[r2SCAN+rVV10] Cs3Bi3NpSe8 [R-3m, rhombohedral]: mh (∥ ab) = 0.72 m0, hole effective mass along the c axis = 2.2 m0
[r2SCAN+rVV10] Hf3TeCl7 [Cm, monoclinic]: mh* at 27° from [10−1] = 6.5 m0, mh* at 7° from [101] = 7.4 m0, hole effective mass along the b axis = 15 m0
[r2SCAN] RbLuBeF6 [P21/m, monoclinic]: hole effective mass along the b axis = 15 m0, hole effective mass along the c axis = 38 m0
[r2SCAN+U] Na3Fe2O6 [C2, monoclinic]: hole effective mass along the b axis = 5.1 m0, hole mass 2° off the bc-plane normal = 11 m0, mh at 2° to [001] = 16 m0
[r2SCAN] CsRb4K3F8 [R-3m, rhombohedral]: mh (∥ ab) = 3.0 m0, hole effective mass along the c axis = 3.1 m0
[r2SCAN+rVV10] C17H19N [P-1]: hole effective mass at 5 degrees from the crystallographic a direction = 4.3 m0, mh* at 12° from [01−1] = 9.6 m0
[r2SCAN] RbMnIO6 [P312]: mh (∥ ab) = 39 m0
[r2SCAN+U] NiCrF6 [R-3, rhombohedral]: mh (∥ ab) = 17 m0, hole effective mass along the c axis = 12 m0
[r2SCAN+rVV10] C24H34O2S2 [P-1, triclinic]: hole effective mass at 4 degrees from the crystallographic a direction = 4.6 m0, hole effective mass mh* at 10° from the b* axis = 21 m0
[r2SCAN] AgCrTiS4 [Cm]: hole mass 14° off the ab-plane normal = 0.40 m0, hole effective mass along the b axis = 1.3 m0, hole effective mass at 14 degrees from the crystallographic a direction = 1.6 m0
[r2SCAN+rVV10] BaLaAuTe3 [Pnma, orthorhombic]: hole effective mass along the b axis = 0.24 m0, hole effective mass along the c axis = 0.92 m0, mh* along a = 0.96 m0
[r2SCAN+rVV10] brucite magnesium dihydroxide [P-3m1, trigonal]: mh (∥ ab) = 3.6 m0, hole effective mass along the c axis = 5.0 m0
[r2SCAN] Na3Nd(BO3)2 [P21/c, monoclinic]: hole effective mass at 11 degrees from the crystallographic a direction = 2.5 m0, hole effective mass along the b axis = 24 m0, hole mass 11° off the ab-plane normal = 32 m0
[r2SCAN] Ba2Ag2TeSF2 [P4mm, tetragonal]: mh (∥ ab) = 0.54 m0
[r2SCAN+rVV10] AgSb2F12 [P-1]: hole effective mass mh* at 34° from the b* axis = 9.1 m0
[r2SCAN] CsLaP4O12 [P21, monoclinic]: hole effective mass along the b axis = 11 m0, hole effective mass at 4 degrees from the crystallographic a direction = 28 m0